Simulation summary

Task: estimate the DFT (PBEsol) result for the NaAgCdSe₂(112̄0) surface (#156) (slab thickness = 6.5 Å).
Answer: E_vac − E_VBM 4.9 eV

Q: What does r2SCAN+D3(BJ)-ATM give for the point defect V(Zn) (q = 0) (site 1 of 3) in CaZn₃F₈ (#8) (36-atom simulation cell)?
A: The computed largest eigenvalue gap in the neighborhood of the Fermi level is 5.019 eV and the computed HOMO-LUMO energy gap ΔEHL is 0.000 eV.

Task: estimate the DFT (PBEsol) result for the double perovskite MgNd₂TiO₆(010) surface (slab thickness = 8.4 Å).
Answer: CBM depth below vacuum 4.1 eV

Q: What does PBEsol+DMFT give for the point defect V(Si) (q = 0) (next to 1 Mo, 5 Si and 4 W) in ordered W₀.₅Mo₀.₅Ge₀.₅Si₁.₅ (#123) (48-atom simulation cell)?
A: The long-time d-shell moment in the paramagnet (maximum over sites) is 0.102 μB and the largest instantaneous d-electron local moment is 1.700 μB.

Task: estimate the r2SCAN meta-GGA result for the (101) surface of Nb2Rh (I4/mcm) (6.0 Å film).
Answer: average nearest-neighbour interatomic distance 2.588 angstrom, z_max − z_min of the slab's atomic positions 4.236 angstrom and shortest interatomic distance 2.537 angstrom

Task: estimate the r2SCAN meta-GGA result for the point defect Nᵢ (q = 0) in NbWMn₄ (#216) (24-atom cell, chemical potentials of the pure elements).
Answer: ΔEf -0.1 eV

Task: estimate the MACE-MPA-0 (machine-learned potential) result for the point defect Cu(Sc) (q = 0) in ScCu₂InO₄ (#166) (32-atom cell, chemical potentials of the pure elements).
Answer: ΔEf 7.9 eV

Task: estimate the SevenNet-0 (machine-learned potential) result for Sc₂Pd₉Te (#123).
Answer: B0 133 GPa